Compound	Space group	Functional	Result
RuCoGa2 intermetallic	C2/m, No. 12	r²SCAN+rVV10	electronic density of states near the Fermi level (within about 0.4 eV) 0.538 states/eV per atom
ZrSnPt6 intermetallic	Fm-3m, No. 225	DFT-r2SCAN	electronic density of states near the Fermi level (within about 0.4 eV) 0.259 states/eV per atom; isotropic shear modulus μ (Hill approximation) 85.98 GPa; E_VRH 229.6 GPa; highest zone-center phonon frequency of the computed cell 179.8 cm⁻¹; ΔE_mix vs. Pm-3m ZrPt3 and Pm-3m SnPt3 32.73 meV/atom; Poisson's ratio (Voigt–Reuss–Hill average) 0.335
Ga2InNSb2	Cm, No. 8	DFT-r2SCAN	electronic density of states near the Fermi level (within about 0.4 eV) 0.068 states/eV per atom
HgSeSnTe	P3m1, No. 156	DFT (LDA)	electronic density of states near the Fermi level (within about 0.4 eV) 0.239 states/eV per atom